[transition-state theory on rev-vdW-DF2] a single Ru adatom on bare RuAl(110) (remark: the same calculation in r2SCAN+rVV10 missed its lab check on barriers; functionals disagree on its spin): hopping rate per path in the easiest direction at 25 °C = 0.019 s⁻¹, hopping rate per path in the easiest direction at 100 °C = 13 s⁻¹, hopping rate per path in the easiest direction at 250 °C = 21000 s⁻¹, hopping rate per path in the easiest direction at 400 °C = 1.3e+06 s⁻¹